Calculated properties

| formula | symmetry | method | intraband plasma frequency [eV] | √⟨v_F²⟩ [×10⁵ m/s] | interconnect figure of merit ρλ [×10⁻¹⁶ Ω m²] | lowest plasma frequency ω$_{p}$ [eV] | largest principal plasma frequency [eV] | electrical resistivity times electron mean free path (ρ·λ) for transport along the best axis [×10⁻¹⁶ Ω m²] |
|---|---|---|---|---|---|---|---|---|
| VMo$_{3}$Ga$_{2}$C$_{2}$ | P3m1, #156 | r2SCAN | 4.51 | 4.42 | 11.3 | 2.12 | 5.31 | 8.36 |